Within DFT (r2SCAN), Ba2Ir3PdSb4 (P-4m2) is found to have a cell volume per atom of 23.4 Å^3/atom.
CaYPd5As2 (P4/mmm) was studied in DFT (r2SCAN), where its Pd–As nearest-neighbor distance equals 2.44 Å, its Ca–Pd nearest-neighbor distance equals 2.93 Å, its distance between nearest palladium atoms equals 2.93 Å and its Y–Pd nearest-neighbor distance equals 3.21 Å.